Calculated properties

Al incorporated on the Zn sublattice (AlZn) in zinc telluride (space group F-43m, No. 216) (in the q = +1 charge state) was studied in r2SCAN meta-GGA, where its Al–Te interatomic distance (4 closest Te neighbours) equals 2.64 angstrom and its Al–Te bond-stretching stiffness for each of the 4 Te atoms closest to Al equals 4.8 eV/Å².